Calculated properties

CoFeTaSi (F-43m) by PBEsol → magnetization M 0.50 μB/atom
SnBa6S8 (Fm-3m) by TM → hole effective mass m_h* harmonically averaged over directions 0.878 m₀